Computed values

Within PBEsol, Sc₂TiZn₃ in Cmmm is found to have a calculated band gap of 0.00 eV. Within HSE06, Au₃BiSe₄ in I4̄2m is found to have a calculated band gap of 0.00 eV.